Calculated properties

According to GGA-PBE, NbHf₄N₅ (space group I4/mmm) (ε_biax = +1.2% in the (100) plane) has a lattice constant c of 22.92 Å, a density of 12.47 g/cm³, a mean distance to the nearest neighbour of 2.244 Å, a shortest distance from N to its first shell of neighbours of 2.208 Å, a longest distance from N to its first shell of neighbours of 2.321 Å and a strain normal to the (100) plane of -0.833 %.

At the PET-OMAD-S (machine-learned potential) level, Rh₂W₂C (space group R3̄m) shows a shear modulus (Hill average) of 125.4 GPa, a Young's modulus (Hill average) of 328.2 GPa, an elastic constant C11 of 462.1 GPa, an elastic constant C12 of 189.1 GPa, an elastic constant C13 of 186.7 GPa and an elastic constant C33 of 528.0 GPa.